According to r2SCAN+rVV10 with HSE06 band edges, an Ag(111)/CdAs2O6(10-10) stack (remark: this method failed a lab check: a barrier's change between two metals on one substrate) has an n-SBH of 0.0893 eV and a p-SBH of 4.13 eV. At the r2SCAN+rVV10 level, R-3m Sb(01-15) on I4/mcm Mo5Si3(110) shows a work per unit area to separate the interface into two free surfaces of 2.22 J m-2, a shortest interatomic distance across the interface of 2.62 angstrom and a ΔΦ (Sb relative to Mo5Si3) of -0.283 eV.